DFT results

[r2SCAN] amorphous InGaZnO4 of low density (5.24 g/cm³), In atom (with a share of the trapped electrons; neighbours O at 2.09, 2.14 and 2.18 Å; nearest metal In at 2.90 Å; 3.9 Å from the defect) at an O vacancy holding one H (charge -1; as H on metal; the missing O was bonded to 2 Ga and 1 Zn; nearest metals Ga at 1.8 Å, Ga at 1.9 Å, Zn at 2.4 Å, Zn at 3.1 Å and Zn at 3.3 Å) (remark: a learned potential made the glass; metals trap two of the electrons, and in HSE06 such forms are almost never as stable as charge +1): sphere-projected s population difference for the same atom (defective minus defect-free) = 0.18